Computed values

## MgBeSi2As4 [I-4], temperature: 300
Boltzmann equation in PET-MAD, on a structure that the potential relaxed and DFT didn't results
ratio of coherences' conductivity κ_C to total lattice thermal conductivity at 300 K (Boltzmann equation, machine-learned force field): 0.20 %
proportion of heat-carrying phonon scattering due to 4-phonon interactions at 300 K (Peierls-Boltzmann equation, machine-learning force field): 9.7 %
phonon MFP at 50% of cumulative κ_L at 300 K from the Boltzmann transport equation with an MLIP: 267.9 nm
MLIP lattice thermal conductivity in the a direction at 300 K from the phonon BTE: 36.59 W m-1 K-1
lattice thermal conductivity κ_b at 300 K from BTE calculations with an ML potential: 36.59 W m-1 K-1
lattice thermal conductivity along the c axis at 300 K (BTE, MLIP): 33.65 W m-1 K-1

## MgV2O6 [C2/m], temperature: 300
Boltzmann equation in PET-MAD, on a structure that the potential relaxed and DFT didn't results
ratio of coherences' conductivity κ_C to total lattice thermal conductivity at 300 K (Boltzmann equation, machine-learned force field): 12.44 %
proportion of heat-carrying phonon scattering due to 4-phonon interactions at 300 K (Peierls-Boltzmann equation, machine-learning force field): 9.4 %
phonon MFP at 50% of cumulative κ_L at 300 K from the Boltzmann transport equation with an MLIP: 5.1 nm
MLIP lattice thermal conductivity in the a direction at 300 K from the phonon BTE: 4.11 W m-1 K-1
lattice thermal conductivity κ_b at 300 K from BTE calculations with an ML potential: 6.14 W m-1 K-1
lattice thermal conductivity along the c axis at 300 K (BTE, MLIP): 3.77 W m-1 K-1

## Al2TeO6 [P42/mnm], temperature: 300
Boltzmann equation in PET-MAD, on a structure that the potential relaxed and DFT didn't results
ratio of coherences' conductivity κ_C to total lattice thermal conductivity at 300 K (Boltzmann equation, machine-learned force field): 1.43 %
proportion of heat-carrying phonon scattering due to 4-phonon interactions at 300 K (Peierls-Boltzmann equation, machine-learning force field): 2.0 %
phonon MFP at 50% of cumulative κ_L at 300 K from the Boltzmann transport equation with an MLIP: 84.9 nm
MLIP lattice thermal conductivity in the a direction at 300 K from the phonon BTE: 28.63 W m-1 K-1
lattice thermal conductivity κ_b at 300 K from BTE calculations with an ML potential: 28.63 W m-1 K-1
lattice thermal conductivity along the c axis at 300 K (BTE, MLIP): 35.26 W m-1 K-1

## K2NaNi3O6 [P-1], temperature: 300
Boltzmann equation in PET-OMat, on a structure that the potential relaxed and DFT didn't results
ratio of coherences' conductivity κ_C to total lattice thermal conductivity at 300 K (Boltzmann equation, machine-learned force field): 29.00 %
proportion of heat-carrying phonon scattering due to 4-phonon interactions at 300 K (Peierls-Boltzmann equation, machine-learning force field): 15.0 %
phonon MFP at 50% of cumulative κ_L at 300 K from the Boltzmann transport equation with an MLIP: 5.2 nm
MLIP lattice thermal conductivity in the a direction at 300 K from the phonon BTE: 1.06 W m-1 K-1
lattice thermal conductivity κ_b at 300 K from BTE calculations with an ML potential: 0.96 W m-1 K-1
lattice thermal conductivity along the c axis at 300 K (BTE, MLIP): 4.65 W m-1 K-1